DFT results

rev-vdW-DF2 gives solid Tl(C12H28NP2S2) (C12H28NP2S2 has SMILES CC(C)P(=S)(N=P([S-])(C(C)C)C(C)C)C(C)C) (P-1 phase, molecular solid, 2 formula units in each primitive cell) a Tl-S bond length (avg.) of 2.961 Å, a closest intermolecular C···C contact of 3.38 Å, a closest approach of carbon and hydrogen atoms in different molecules of 2.82 Å, a closest approach of sulfur and hydrogen atoms in different molecules of 2.94 Å and a closest approach of thallium and sulfur atoms in different molecules of 3.16 Å.